Calculated properties

When the initial uptake of MoOCl4 after the inhibitor aniline (100 Pa; a layer with a one-molecule gap in each cell wherever it stays) on bare Mo(110) vs. a-SiO2 (4.1 OH/nm²) (precursor gas at 10 Pa) is calculated with transition-state theory on r²SCAN+rVV10 (no better than guessing on published processes) (remark: this method missed its lab check on sticking probabilities; first steps on ideal surfaces, not a film's selectivity; one patch of a glass that a learned potential made; the slab has a lower form; this approach missed its lab check on selectivity; uptake on Mo(110) may be too high), the log10(R_Mo(110)/R_SiO2) for uptake at 250 °C is 1.2, the log10(R_Mo(110)/R_SiO2) for uptake at 400 °C is 1.8 and the log10(R_Mo(110)/R_SiO2) for uptake at 550 °C is 2.3.